DFT results

tetragonal Ru$_5$Ga$_4$Ge (ruthenium gallium germanide) (space group P4/mmm) by DFT (r2SCAN) => ΔH$_f$ -0.32 eV per atom
triclinic Ba$_4$ZnPu$_3$O$_{12}$ (barium zinc plutonium oxide) (space group P$\bar{1}$) by DFT (r2SCAN) => mean atomic volume 15.9 A^3/atom
MoOCl3 (space group P21/c) by r2SCAN+U+rVV10 => second-order elastic constant C$_{44}$ 7.5 GPa, second-order elastic constant C$_{55}$ 5.8 GPa, second-order elastic constant C$_{66}$ 3.7 GPa, second-order elastic constant C$_{15}$ 2.7 GPa, second-order elastic constant C$_{25}$ -2.0 GPa, second-order elastic constant C$_{35}$ -0.7 GPa
cubic MnLaO$_3$ by r2SCAN+U => imaginary dielectric function ε$_2$ (interband only) at 3 eV 0.30, imaginary dielectric function ε$_2$ (interband only) at 5 eV 3.8